Calculated properties

cubic ZrPa₃S₄ (Pm3̄m) was studied in PBEsol, Reuss's bound at 300 K, where its Reuss-averaged bulk modulus at room temperature (PBEsol) equals 146 GPa.
Within HSE, trigonal Zn₃Lu₃Ge₂SbO₁₄ (P321) is found to have a computed energy gap of 4.6 eV.
Within GGA-PBEsol, tetragonal AgNa₆O₂Cl (P4/mmm) is found to have a cell volume per atom of 19 Å³ per atom.
LaPdSb (P63mc) was studied in r²SCAN+rVV10, where its cell volume per atom equals 25 Å³ per atom.